HCHO adsorbed on bare Ru(0001), coverage 0.99 per nm², intact by RPBE => length of the shortest adsorbate-to-surface C-Ru bond 2.15 angstrom